Computed values

HISS gives W_Ge in Ge2N2O (space group No. 8) (1 of 12 replaced) a calculated HOMO-LUMO energy gap ΔEHL of 2.591 eV, a total spin moment per cell of 2 μB and a highest spin moment of any atom of 0.891 μB.

DFT (PBEsol) predicts that Zr4GaC (zirconium gallium carbide) (space group No. 124) has a formation energy per atom of -0.4 eV per atom.

vdW-DF-cx predicts that intermetallic MnCo4In (space group No. 216) has a mean density of states in a window of roughly ±0.4 eV centred on EF of 1.204 states/eV per atom, a spin polarization near the Fermi level of -55.06 % and a highest spin moment of any atom of 3.374 μB.

sX-LDA predicts that ZrW2Cr3N6 (zirconium tungsten chromium nitride) (space group No. 149) has a highest spin moment of any atom of 3.130 μB.

AM05 predicts that Ta_Ti in intermetallic Ti2In5 (space group No. 127) (1 of 8 replaced) (remark: doubtful: it includes the strain energy of another functional's geometry) has a substitutional energy of 0.8 eV.

DFT (PBEsol) predicts that Nb4V2C3 (niobium vanadium carbide) (space group No. 157) has a formation energy per atom of -0.5 eV per atom.

DFT (r2SCAN) predicts that CuAgBiO4 (copper silver bismuth oxide) (space group No. 2) (remark: doubtful) has a ΔE_mix vs. I41/a Cu2BiO4 and I41/a Ag2BiO4 of 4.417 meV/atom.

DFT-LDA gives MgBePbGeP4 (space group No. 82) a directionally averaged hole effective mass (harmonic mean) of 0.203 m_0.

OFR2 predicts that Y2Pd5Si2 (yttrium palladium silicide) (space group No. 123) has a mean density of states in a window of roughly ±0.4 eV centred on EF of 0.351 states/eV per atom.

DFT (PBEsol) predicts that Se_Br in CsGeBiBr6 (space group No. 149) (1 of 18 replaced) has a substitutional energy of 1.8 eV.

DFT (r2SCAN) predicts that intermetallic Sc4PtCu2Al(11-20) (space group No. 166) (thickness t = 9.2 Å) has a mean nearest-neighbor separation of 2.686 Å, a film thickness t from the outermost nuclear positions of 7.439 Å and a minimum nearest-neighbour distance of 2.610 Å.

MACE-MPA-0 (machine-learned potential) predicts that KMnCl3 (space group P21/m) (remark: not the ground state; without LO-TO splitting) has a highest phonon wavenumber at q = 0 (without LO–TO splitting) of 320 cm⁻¹.

mBEEF predicts that the (100) surface of CsRbBi2S4 (space group C2) (19.6 Å film) has an electron affinity (EA) of 3.0 eV.

rVV10 predicts that a sheet of UO2Br (space group Cmcm) (1 layer) has an electron affinity (EA) of 5.7 eV.

B3LYP predicts that ZnCd7S2Se4Te2 (space group No. 44) (remark: doubtful: it includes the strain energy of another functional's geometry) has a ΔE_mix vs. Amm2 Cd4SSe2Te and Amm2 Zn4SSe2Te of 21.32 meV/atom.

DFT (PBEsol) predicts that Ta2N (ditantalum nitride) (space group No. 162) has a mean density of states in a window of roughly ±0.4 eV centred on EF of 0.368 states/eV per atom.

HISS predicts that intermetallic TiTaPtAl3(110) (space group No. 38) (thickness t = 8.2 Å) has a mean density of states in a window of roughly ±0.2 eV centred on EF of 0.386 states/eV per atom.

SOGGA11 gives SrCa2Ni9 (space group R-3m) a calculated electronic band gap of 0.0 eV.

hybrid DFT (HSE06) predicts that the (001) surface of TlIO4 (space group I41/a) (12.6 Å film) has a mean nearest-neighbor separation of 1.959 Å, a film thickness t from the outermost nuclear positions of 11.59 Å and a minimum nearest-neighbour distance of 1.761 Å.

DFT (r2SCAN) predicts that Co_Ir in intermetallic CrFe4Ir (space group No. 216) (1 of 4 replaced) has a mean density of states in a window of roughly ±0.4 eV centred on EF of 0.760 states/eV per atom, a spin polarization near the Fermi level of 36.67 %, a total spin moment per cell of 60.71 μB and a highest spin moment of any atom of 3.078 μB.

DFT (PBEsol) gives Sc_Ge in A15 niobium-germanium (12.5% Sc doping) a mean density of states in a window of roughly ±0.4 eV centred on EF of 1.011 states/eV per atom.

DFT (PBEsol) gives a (001) slab of CaBi2O4 (calcium bismuth oxide) (space group No. 12) (thickness t = 6.1 Å) an electron affinity (EA) of 3.3 eV.

PET-OMAD-S (machine-learned potential) predicts that Y2LuSc3Pd6 (space group Immm) has an aggregate shear-wave velocity VS of 1.818 km s⁻¹ and an elastic Debye temperature θD of 229.2 K.

r2SCAN+SOC gives intermetallic CaMg6Zn6 (space group No. 191) a mean density of states in a window of roughly ±0.4 eV centred on EF of 0.293 states/eV per atom.

hybrid DFT (HSE06) gives Ba_Y (15-fold site) in Y5Si3 (yttrium silicide) (space group No. 193) (1 of 20 replaced) a substitutional energy of 1.9 eV.

PET-OMat-S (machine-learned potential) gives the (110) surface of FePt2Au (space group P4/mmm) (7.8 Å film) a surface energy per unit area of 1.7 J/m².

Stillinger-Weber (force field) predicts that Zn3STeSe (space group No. 9) has a bulk modulus B0 of 81 GPa.

hybrid DFT (HSE06) gives a (100) slab of SrAg2Te2 (strontium silver telluride) (space group No. 139) (thickness t = 8.4 Å) a calculated Eg (direct) of 1.087 eV.

MACE-MPA-0 (machine-learned potential) gives Sn_P (3-fold site) in BaP3 (barium phosphide) (space group No. 12) (1 of 24 replaced) a substitutional energy of 0.6 eV.

DFT (r2SCAN) gives AuCu4MgZn3 (space group Fmm2) a mean density of states in a window of roughly ±0.4 eV centred on EF of 0.268 states/eV per atom and a ΔE_mix vs. I4/mmm AuCu4Zn4 and I4/mmm AuCu4Mg4 of -9.012 meV/atom.

hybrid DFT (HSE06) gives intermetallic Ag7Cu(100) (space group No. 65) (thickness t = 15.5 Å) a work function φ of 4.1 eV.

PET-OMat-S (machine-learned potential) predicts that a (110) slab of SrCa3Ge2 (strontium calcium germanide) (space group No. 26) (thickness t = 12.8 Å) has a surface energy per unit area of 0.6 J/m².